{"compound": "gaseous WCl5(NHtBu)⁺", "system": "doublet, cation of: (tert-butylamido)pentachlorotungsten", "method": "ωB97X-D3(BJ)", "remark": "the ion is at best metastable", "highest chlorine atomic spin population (Hirshfeld)": 0.03, "NHtBu Hirshfeld spin population": 0.91}
{"compound": "gaseous PCl2(hmds)⁺", "system": "doublet, cation of: (bis(trimethylsilyl)amino)dichlorophosphine", "method": "ωB97X-D3(BJ)", "highest chlorine atomic spin population (Hirshfeld)": 0.16, "Hirshfeld spin population on the bis(trimethylsilyl)amido ligand": 0.20}
{"compound": "gaseous SiCl3(iPr-amd)⁺", "system": "doublet, cation of: trichloro(N,N'-diisopropylacetamidinato)silane", "method": "ωB97X-D3(BJ)", "highest chlorine atomic spin population (Hirshfeld)": 0.01, "Hirshfeld spin population on the N,N'-diisopropylacetamidinato ligand": 0.96}